First-principles data

crystal & theory & remark & result \\
\hline
amorphous Al65Si25Hf10 oxide & r²SCAN with HSE06's shift & a learned potential made the glass & computed E$_{Tauc}$ 6.05 eV; refractive index at 633 nm 1.671 \\
52.6HfO$_{2}$·42.1SiO$_{2}$·5.3Nb$_{2}$O$_{5}$ glass & r²SCAN with HSE06's shift & a learned potential made the glass & computed E$_{Tauc}$ 4.49 eV; refractive index at 633 nm 1.857 \\
amorphous Al70B25Zr5 oxynitride with 23% N & r²SCAN with HSE06's shift & a learned potential made the glass & computed E$_{Tauc}$ 4.99 eV; refractive index at 633 nm 1.762 \\
Si$_{0.71}$Al$_{0.29}$O$_{0.724}$N$_{0.754}$ glass & r²SCAN with HSE06's shift & a learned potential made the glass & computed E$_{Tauc}$ 5.21 eV; refractive index at 633 nm 1.793 \\
As$_{37}$Te$_{40}$Se$_{23}$ glass & r²SCAN with HSE06's shift & a learned potential made the glass; this method failed a lab check: Tauc gap, between like materials & computed E$_{Tauc}$ 0.926 eV \\
amorphous Al35K24B23Si18 oxide & r²SCAN with HSE06's shift & a learned potential made the glass & computed E$_{Tauc}$ 6.17 eV; refractive index at 633 nm 1.480 \\
amorphous Al73B22Si5 oxide & r²SCAN with HSE06's shift & a learned potential made the glass & computed E$_{Tauc}$ 6.03 eV; refractive index at 633 nm 1.645 \\
74.3ZrO$_{2}$·9.3Al$_{2}$O$_{3}$·16.4SiO$_{2}$ glass & r²SCAN with HSE06's shift & a learned potential made the glass & computed E$_{Tauc}$ 5.23 eV; refractive index at 633 nm 2.042 \\
HfO$_{0.918}$N$_{0.721}$ glass & r²SCAN with HSE06's shift & a learned potential made the glass & computed E$_{Tauc}$ 3.28 eV; refractive index at 633 nm 2.422 \\
Ge$_{32}$Te$_{58}$Se$_{10}$ glass & r²SCAN with HSE06's shift & a learned potential made the glass; this method failed a lab check: Tauc gap, between like materials & computed E$_{Tauc}$ 0.642 eV \\
54SiO$_{2}$·46MgO glass & r²SCAN with HSE06's shift & a learned potential made the glass & computed E$_{Tauc}$ 5.90 eV; refractive index at 633 nm 1.573 \\
61La$_{2}$O$_{3}$·33Ta$_{2}$O$_{5}$·6Al$_{2}$O$_{3}$ glass & r²SCAN with HSE06's shift & a learned potential made the glass & computed E$_{Tauc}$ 5.12 eV; refractive index at 633 nm 2.080 \\